Calculated properties

hexagonal WAl5 (space group P6_322, #182), cell and coordinates from the r²SCAN meta-GGA / PBEsol + Boltzmann transport with a constant mean free path (remark: the same calculation in r2SCAN missed its lab check) / ordinary weak-field Hall coefficient at 295 K (negative if electron-like) (field along a): -5.45 ×10⁻¹⁰ m³/C / ordinary weak-field Hall coefficient at 295 K (negative if electron-like) (field along c): -0.215 ×10⁻¹⁰ m³/C / ordinary weak-field Hall coefficient at 295 K (negative if electron-like) (averaged over directions): -3.71 ×10⁻¹⁰ m³/C